First-principles data

According to r2SCAN+SOC, Al1 Au1 Ba2 in Amm2, no. 38 (on the lattice of Ba2MgAu) has an average DOS within approximately ±0.2 eV of the Fermi level of 0.801 states/eV per atom and a Fermi velocity averaged over the Fermi surface of 2.644 10⁵ m/s.
According to MS2, Au1 Cu1 Si2 Sr1 in I-4m2, no. 119 (-1.6% uniaxial strain along [001]) has an average DOS within approximately ±0.2 eV of the Fermi level of 0.310 states/eV per atom.
At the MS2 level, ZrNb in Pm-3m shows an average DOS within approximately ±0.2 eV of the Fermi level of 1.925 states/eV per atom and a Fermi velocity averaged over the Fermi surface of 4.173 10⁵ m/s.
At the rev-vdW-DF2 level, Ga3AlNSb3 in Pmm2 shows an average DOS within approximately ±0.2 eV of the Fermi level of 0.228 states/eV per atom.
At the DFT-PBEsol level, SrCa2LiN in P4/mmm (on the lattice of SrCa2AgN) shows an average DOS within approximately ±0.2 eV of the Fermi level of 0.699 states/eV per atom, a free-carrier plasma energy averaged over all directions of 3.246 eV, a ħω_p,ab of 3.228 eV, a free-carrier plasma energy in the c direction of 3.281 eV, a mean ρ0 × λ over crystal directions of 18.09 10⁻¹⁶ Ω m² and a basal-plane ρλ of 18.52 10⁻¹⁶ Ω m².
At the hybrid DFT (HSE06) level, Ni1 Si4 Ti1 in P4/mmm, no. 123 (+1.6% biaxial strain in the (100) plane, other dimensions held) shows an average DOS within approximately ±0.2 eV of the Fermi level of 0.295 states/eV per atom.
At the WC level, Ba2 Cd3 Ge1 in R-3m, no. 166 shows an average DOS within approximately ±0.2 eV of the Fermi level of 0.660 states/eV per atom.
At the SCAN level, Bi1 In1 O2 Y6 in Fm-3m, no. 225 (+1% uniaxial strain along [110]) shows an average DOS within approximately ±0.2 eV of the Fermi level of 0.898 states/eV per atom.
According to AM05, Cr1 Ti5 in Cmmm, no. 65 has an average DOS within approximately ±0.2 eV of the Fermi level of 1.308 states/eV per atom.
According to HSE12s, Os2 P2 Y1 in I4/mmm, no. 139 has an average DOS within approximately ±0.2 eV of the Fermi level of 0.208 states/eV per atom.
According to DFT-PBEsol, ε-Ag3Sn in Pmmn, no. 59 (-1.5% uniaxial strain along [010]) (remark: doubtful) has an average DOS within approximately ±0.2 eV of the Fermi level of 0.263 states/eV per atom.
At the hybrid DFT (HSE06) level, Au1 Cu1 Zr2 in P4/mmm, no. 123 shows an average DOS within approximately ±0.2 eV of the Fermi level of 0.845 states/eV per atom and a Fermi velocity averaged over the Fermi surface of 3.139 10⁵ m/s.
According to r2SCAN+rVV10, Ag1 Ga1 Te2 in P3m1, no. 156 has an average DOS within approximately ±0.2 eV of the Fermi level of 0.663 states/eV per atom.
According to rVV10, Ge2 Sb1 Sc1 Se5 in P3m1, no. 156 has an average DOS within approximately ±0.2 eV of the Fermi level of 0.206 states/eV per atom, a Hill-averaged shear modulus GH of 17.74 GPa, a polycrystalline Young's modulus (Hill) of 45.30 GPa, a stiffness matrix element C11 of 71.76 GPa, a stiffness matrix element C12 of 26.35 GPa and a stiffness matrix element C13 of 21.85 GPa.
According to MS1, GeSi6C in R3m (at 5 GPa) has an average DOS within approximately ±0.2 eV of the Fermi level of 0.029 states/eV per atom.
At the DFT (r2SCAN) level, Ba2PdAuP2 in P-6m2 (at 6 GPa) (remark: doubtful: the average over energy may be far from the value at the Fermi level itself, and can even change the other way) shows an average DOS within approximately ±0.2 eV of the Fermi level of 0.191 states/eV per atom.
At the r2SCAN+SOC level, hexagonal FeGe shows an average DOS within approximately ±0.2 eV of the Fermi level of 0.513 states/eV per atom, a largest local magnetic moment (spin contribution) of 2.397 μB and a largest orbital moment magnitude on any atom of 0.048 μB. Measurements on FeGe (P6/mmm) find an ordered moment of 1.7 μB (hexagonal, for Fe, neutron diffraction).
At the hybrid DFT (HSE06) level, In1 Pd1 Pt1 in C2/m, no. 12 (+3.6% shear strain between [010] and [001]) shows an average DOS within approximately ±0.2 eV of the Fermi level of 0.242 states/eV per atom, a strain energy per atom of 4.380 meV atom⁻¹ and a shearing stress (τ) of 2.387 GPa.
At the vdW-DF2 level, Ag1 Cu2 Zn1 in P4mm, no. 99 shows an average DOS within approximately ±0.2 eV of the Fermi level of 0.309 states/eV per atom and a Fermi velocity averaged over the Fermi surface of 10.24 10⁵ m/s.
According to DFT (r2SCAN), Sc4 Se3 Si1 in I4/mmm, no. 139 (+1% uniaxial strain along [100]) has an average DOS within approximately ±0.2 eV of the Fermi level of 0.414 states/eV per atom, a strain energy per atom of 1.244 meV atom⁻¹ and an axial stress under uniaxial loading (tensile positive) of 1.844 GPa.
According to hybrid DFT (HSE06), 211 MAX phase Hf2AlC has an average DOS within approximately ±0.2 eV of the Fermi level of 0.234 states/eV per atom, a Hill-averaged shear modulus GH of 117.6 GPa, a polycrystalline Young's modulus (Hill) of 277.4 GPa, a stiffness matrix element C11 of 317.0 GPa, a stiffness matrix element C12 of 63.15 GPa and a stiffness matrix element C13 of 65.82 GPa.
According to SG4, In1 Sr4 Zn1 in P4/mmm, no. 123 has an average DOS within approximately ±0.2 eV of the Fermi level of 0.782 states/eV per atom.
According to r2SCAN+SOC, Nb4N5 in I4/m (+1.5% uniaxial strain along [100]) has an average DOS within approximately ±0.2 eV of the Fermi level of 0.214 states/eV per atom.
According to DFT-PBEsol, Ag1 Hf2 Mo1 in Fm-3m, no. 225 has an average DOS within approximately ±0.2 eV of the Fermi level of 0.703 states/eV per atom, a Fermi velocity averaged over the Fermi surface of 4.367 10⁵ m/s, a Hill-averaged shear modulus GH of 57.79 GPa, a polycrystalline Young's modulus (Hill) of 154.7 GPa, a stiffness matrix element C11 of 216.5 GPa and a stiffness matrix element C12 of 130.4 GPa.
At the DFT (r2SCAN) level, Sr2TiAlO6 in Fm-3m shows an average DOS within approximately ±0.2 eV of the Fermi level of 0.435 states/eV per atom.
According to hybrid DFT (HSE06), Ge1 Si1 Sn1 in P-3m1, no. 164 (+3% biaxial strain in the (0001) plane) has an average DOS within approximately ±0.2 eV of the Fermi level of 0.025 states/eV per atom.
At the OFR2 level, Ge1 N2 Ni1 in P6_3/mmc, no. 194 shows an average DOS within approximately ±0.2 eV of the Fermi level of 0.309 states/eV per atom.
According to DFT-PBEsol, Ca1 Ga2 Si2 in P-3m1, no. 164 (on the lattice of LaGa2Si2) has an average DOS within approximately ±0.2 eV of the Fermi level of 0.338 states/eV per atom, a free-carrier plasma energy averaged over all directions of 4.213 eV, a ħω_p,ab of 4.545 eV, a free-carrier plasma energy in the c direction of 3.455 eV, a mean ρ0 × λ over crystal directions of 19.80 10⁻¹⁶ Ω m² and a basal-plane ρλ of 17.35 10⁻¹⁶ Ω m².
According to MS0, Au2 In1 Pd1 in P4/mmm, no. 123 has an average DOS within approximately ±0.2 eV of the Fermi level of 0.445 states/eV per atom and a Fermi velocity averaged over the Fermi surface of 6.894 10⁵ m/s.
At the HSE12s+SOC level, B2 PdLi shows an average DOS within approximately ±0.2 eV of the Fermi level of 0.161 states/eV per atom and a Fermi velocity averaged over the Fermi surface of 13.96 10⁵ m/s.
At the DFT (LDA) level, C2 Ta2 Ti1 W1 in Pm, no. 6 shows an average DOS within approximately ±0.2 eV of the Fermi level of 0.314 states/eV per atom.
At the hybrid DFT (HSE06) level, Rh1 Y2 in R-3m, no. 166 (on the lattice of La2Rh) (remark: doubtful: it relaxed to a cell whose proportions differ from the given one's by over 8%) shows an average DOS within approximately ±0.2 eV of the Fermi level of 0.787 states/eV per atom and a Fermi velocity averaged over the Fermi surface of 4.143 10⁵ m/s.